First-principles data

Within HSE06 on r2SCAN geometries, rutile GeO2 (P42/mnm) with H on 2.08% of the O sites (1.5×10²¹ cm⁻³) (periodic array of neutral dopants, at the undoped r2SCAN lattice, no spin-orbit coupling) (remark: not checked against measurements) is found to have an E_F − E_C (rigid-band approximation, undoped host at the same electron concentration) of 1.302 eV and a density of states at E_F with the host bands unperturbed and E_F shifted to give the same electron concentration of 2.2e+21 per eV per cm³.
Within ωB97X-D3(BJ), the TS of the protolysis BH2CH3(g) + H2(g) → BH3(g) + CH4(g) (reaction path with 2S+1 = 1) is found to have a distance between the H and C atoms of the bond being made of 1.44 Å and a MBO(H···C) for the bond being formed of 0.32.